Calculations on the band of the Si-O stretch of OH bonded to Si (mixed with the motion of the slab's own bonds; the higher in wavenumber of 2 such; 2 modes per cell) at the reacting site after the step O-H* + SiMe3(NC4H8) → O-SiMe2(NC4H8)* + CH4 on OH-terminated α-cristobalite SiO<sub>2</sub>(101) with 4.9 single Si-OH groups per nm² (cell covering 1.6 square nanometres) with DFT (PBEsol) (remark: such values missed their lab check in r2SCAN+rVV10; the product may have lower forms) yield a harmonic band position averaged over modes with intensities as weights of 964 cm-1.